gallium-doped Hf0.5Zr0.5O2 in the polar Pca2_1 phase, Ga on 12.5% of cation sites with compensating V_O on 3.12% of O sites, (111) layer biaxially strained by +2%, one Hf14Zr14Ga4O62 quasirandom cell, no configurational averaging by r2SCAN+rVV10 (remark: the polar phase is strongly distorted) → effective coordination number of Ga 5.0, average bond length of Ga 1.959 Å, effective coordination number of Hf 6.2, average bond length of Hf 2.118 Å, effective coordination number of Zr 6.3, average bond length of Zr 2.134 Å
the aqueous cleavage of the Si-C bond of Si(OH)F2-CH3 (a cluster model of a low-k organosilicate) by water, 3 further explicit waters, in pure water, associative path by DLPNO-CCSD(T)/CBS//B3LYP-D4 plus ωB97M-V/SMD solvation (remark: this method missed its lab check) → Gibbs energy change ΔG for forming the prereaction complex from the separated reactants at 25 °C 19.2 kJ mol⁻¹, G_rel of the 1st TS (forming Si–O bond, 25 °C, zero at separated reactants) 45.0 kJ mol⁻¹, Gibbs free energy of the intermediate (adduct) relative to the separated reactants at 25 °C 44.0 kJ mol⁻¹, free energy of the second transition state (Si–C bond breaking, 2 hydrogen transfers) with respect to the isolated reactants at 25 °C 177.2 kJ mol⁻¹, free energy of the product complex with respect to the isolated reactants at 25 °C -75.1 kJ mol⁻¹
the sublimation 1/2 Hf2(C6H18N4Si)2(NMe2)4(s) → HfC10H30N6Si(g) (C6H18N4Si has SMILES CN(C)[Si]([N-2])(N(C)C)N(C)C), molecular crystal, space group P21/c, 2 formula units per primitive cell by r2SCAN-D4//rev-vdW-DF2 (remark: the same calculation in rev-vdW-DF2 missed its lab check on differences between like compounds) → sublimation energy at 0 K without ZPE 297.0 kJ mol⁻¹, molar enthalpy of sublimation at T = 298 K 292.8 kJ mol⁻¹
wurtzite gallium mononitride [#186], Y dopant on a Ga site, charge-neutral by r2SCAN + T-matrix (remark: not checked against measurements) → frequency of resonant phonon scattering 3.1 THz
first transition state in the aqueous cleavage of the B-O bond of [B(OH)3-OSiH3]⁻ (a cluster model of borosilicate glass) by HF with H3O⁺, 3 further explicit waters, etchant at 1 mol/L, its parts already together, dissociative path; at this point: B-O breaks by B3LYP-D4/C-PCM → boron–oxygen separation along the bond to the leaving group 1.874 Å, unsigned wavenumber of the imaginary mode 202 1/cm
α-quartz silicon(IV) oxide [#154], pair made of a C dopant on a Si site and an O self-interstitial, charge +1, spin 1/2, about C1 symmetry, nucleus: O with 1 O at 1.33 Å, part of the defect and with the most spin by PBEsol on HSE06 geometries → ¹⁷O A_iso -18.5 MHz, anisotropic ¹⁷O hyperfine coupling constant b (A∥ = a + 2b) -110 MHz, electric quadrupole interaction constant eQV_zz/h of O-17 18.8 MHz, Voronoi spin population of the atom 0.662 electrons
2H-moly disulfide, pair made of a P dopant on a S site and a H interstitial defect, 2H polytype, at the measured lattice, charge 0, C3v symmetry, local vibrational mode: the 2nd highest of 2, a bend or wag of H across its bond to P, 2-fold degenerate by r²SCAN → harmonic frequency ω 590 1/cm, harmonic vibrational frequency ω calculated with the smaller number of displacements used for comparing DFT functionals 592 1/cm
antipolar Pbca phase of ZrO2 with Nd substituted on 12.5% of the cation sites and 3.12% of the O sites vacant for charge compensation, zero external stress, random alloy modelled by one Zr28Nd4O62 SQS by HSE06 on r2SCAN+rVV10 geometries (remark: not checked against measurements; the polar phase is strongly distorted) → energy relative to the polar orthorhombic Pca2_1 phase 8.6 meV per formula unit
reaction Ru(dmpd)* + H* → Ru* + Hdmpd* on Ru(10-11), Hdmpd: 2,4-dimethyl-1,3-pentadiene, dmpd: 2,4-dimethylpentadienyl by harmonic transition-state theory on optB88-vdW//rev-vdW-DF2 (remark: the same calculation in rev-vdW-DF2 missed its lab check on barriers; close to its periodic image, so may depend on the cell's size; the saddle is only one stage's, and another may be higher; DFT didn't follow the whole path; an earlier saddle may be higher) → base-10 logarithm of the per-site forward rate constant in s⁻¹ at 200 °C and unit coverages -2.4, base-10 logarithm of the per-site forward rate constant in s⁻¹ at 300 °C and unit coverages 0.3, base-10 logarithm of the per-site forward rate constant in s⁻¹ at 400 °C and unit coverages 2.3, log10 k_b (s⁻¹ per site, unit coverages) at 300 °C 4.5
gaseous TMDSO⁺, doublet, cation of: 1,1,3,3-tetramethyldisiloxane by ωB97X-D3(BJ) → C-H bond length (min.) 1.097 Å, longest C-H bond 1.105 Å, Si-C bond length (min.) 1.829 Å, longest Si-C bond 2.186 Å, Si-H bond length (min.) 1.479 Å, longest Si-H bond 1.489 Å
gas-phase ion-pair formation e⁻ + BMe2F → BMeF⁺ + CH3⁻ + e⁻ by ωB97M-V//ωB97X-D3(BJ) (remark: not checked against measurements) → 0 K thermochemical limit for the reaction 11.31 eV
In2O3 (Ia-3) doped with titanium to 9.5×10²⁰ cm⁻³ (3.12% of the indium sites), neutral dopant in a periodic supercell, site coordinated by 6 O, undoped r2SCAN lattice parameters, site symmetry 2, without SOC by r²SCAN (remark: the same calculation in HSE06 missed its lab check; another form is close in energy, and other methods may prefer it) → calculated dopant-induced band-gap change ΔE_g between host-derived band edges 0.075 eV
amorphous In-Ga-Zn-O (In:Ga:Zn = 1:1:2), Ga atom (bonded to 4 O; 3.67 Å from the defect) at interstitial H (charge -1; as a hydroxyl; nearest metals Zn at 2.5 Å, Zn at 2.5 Å, Zn at 2.6 Å, Ga at 2.7 Å and In at 2.8 Å) by HSE06 on r2SCAN geometries (remark: such values missed their lab check; a learned potential made the glass; metals trap two of the electrons, and in HSE06 such forms are almost never as stable as charge +1; includes a lasting rearrangement of the glass) → ⁷¹Ga NMR quadrupolar coupling parameter C_Q -16.9 MHz
cubic boron monoarsenide, Zn dopant on a B site, -1 charge state, excluding phonon scattering by free carriers by PBEsol (partly with r2SCAN force constants) + T-matrix and Boltzmann transport (remark: the same calculation in r2SCAN missed its lab check on dopants that give free carriers) → critical defect concentration for a 10% drop in κ_L at 300 K 6.2e+17 per cm³, critical defect concentration for a 50% drop in κ_L at 300 K 6.9e+18 per cm³
fcc Cu(111)/Ta-terminated rocksalt TaN(111)/fcc Cu(111) heterostructure with a TaN thickness of 7 atomic planes, bottom-up layer order, 13:9:13 surface meshes in the common cell, largest strain 1.5%, in-plane misorientation of close-packed rows 14° between layers 1 and 2 and 14° between layers 2 and 3, crystal axes of the two leads aligned by r²SCAN (remark: an idealized interface) → interlayer distance from the TaN to the overlying Cu 2.21 Å, shortest interfacial N-Cu distance, TaN to top Cu 3.40 Å, shortest interfacial Ta-Cu distance, TaN to top Cu 2.46 Å
InGaZnO4 in a low-density amorphous state at 5.53 g/cm³, interstitial H (charge 0; as H on metal; nearest metals Zn at 1.7 Å, In at 2.4 Å, Zn at 2.7 Å, Zn at 3.0 Å and Zn at 3.8 Å) by HSE06 on r2SCAN geometries (remark: not checked against measurements; a learned potential made the glass; the structure isn't a minimum in HSE06; this form is never the stable one in HSE06) → standard deviation of the full EPR spectrum due to In, Ga and H hyperfine splittings 22.4 mT, square root of the second central moment of the full EPR spectrum due to In, Ga and H hyperfine interactions without the nucleus contributing most 15.1 mT, spin delocalization (participation ratio, fraction of the ~170-atom cell) 0.034